First-principles data

Formula  System  Theory  Remark  Result
amorphous Na2Si2O5  one H2 molecule, at one cell's bottleneck, in a ring of 2 Na, 5 Si and 7 O atoms, centred 1.1 Å from the nearest atom of the undisturbed glass, closest contact H to O 2.15 Å, at the transition state  r2SCAN+rVV10  a learned potential made the glass; bonds of the glass change; one of the path's saddles is unconfirmed, so the barrier may be too low  overall charge on the molecule by Bader partitioning -0.02 e; intramolecular bond distance 0.743 angstrom; max. atomic displ. (host atoms) 2.00 angstrom; glass strain energy 0.20 eV; residual E_strain (gas removed) 0.10 eV
amorphous SiO2 of ordinary density, built by bond switching  one NO molecule, at one cell's bottleneck, in a ring of 9 Si and 9 O atoms, centred 2.1 Å from the nearest atom of the undisturbed glass, closest contact N to O 2.42 Å, at the transition state  r2SCAN+rVV10  the glass is a bond-switching model; the search can miss sites where the gas takes an electron or reacts  overall charge on the molecule by Bader partitioning -0.04 e; on-molecule spin as a fraction of the free-molecule spin (S/S_free) 0.96; intramolecular bond distance 1.167 angstrom; max. atomic displ. (host atoms) 0.47 angstrom; glass strain energy 0.42 eV